[HISS] FrNa2P (#59), As(P), on 1 of 8 sublattice sites: calculated maximum bandgap in the neighbourhood of the Fermi energy = 0.854 eV, calculated energy gap between occupied and unoccupied states = 0.854 eV
[DFT (PBEsol)] CrPdAs (#62), (010) surface, 7.5 Å thick film: magnetization M = 1.0 μB/atom
[PBEsol+D3(BJ)] In2AlPSb2 (#156), neutral V(Sb) (site 2 of 4), 48-atom supercell, elemental reference states (remark: doubtful: it includes the strain energy of another functional's geometry): defect formation energy = 2.1 eV
[DFT (PBEsol)] Li2MgMnF6 (#146), Cd(Li) (site 1 of 2), on 1 of 8 sublattice sites (remark: doubtful): calculated maximum bandgap in the neighbourhood of the Fermi energy = 0.974 eV
[SG4] BaZrSn2O7 (C2): calculated Eg = 2.3 eV
[PET-MAD-S 1.6 (machine-learned potential)] Mg3Ga (#59), Al(Ga), on 1 of 8 sublattice sites: energy of substitution = 0.3 eV
[DFT (PBEsol)] TaNb14Sb (#123), neutral V(Nb) (site 1 of 5), 32-atom supercell: D(E) averaged from about 0.4 eV below to about 0.4 eV above EF = 1.129 states/eV per atom
[DFT (PBEsol)] SrMg2InSn (#107), (100) surface, 9.3 Å thick film: surface formation energy = 0.8 J/m2